Calculated properties

Compound & Case & Theory & Remark & avg. bond distance for Mg [Å] & Shortest nearest-neighbour bond length at Mg sites [Å] & Mg-site ECoN & Maximum deviation of magnesium from its ideal crystallographic position [Å] & Maximum deviation of oxygen from its ideal crystallographic position [Å] \\
\hline
perovskite BaTiO3 with 1 Mg for Ti and 2 La for Ba in 8 formula units & lowest arrangement found, stress-free, space group Cm & r²SCAN+rVV10 & not checked against measurements & 2.082 & 2.070 & 6 & 0.06 & 0.15 \\